Simulation summary

1. NaNiO₂ (space group P2₁/c), (010) face, 4.5 Å film: PBEsol+U+SOC calculated band gap E_g 0.00 eV
2. Zn6SeTe5 (space group Pm), neutral Te vacancy (site 4 of 5), 24-atom cell, from the pure elements: r²SCAN+SOC (remark: doubtful: it includes the strain energy of another functional's geometry) formation energy E_f 3.61 eV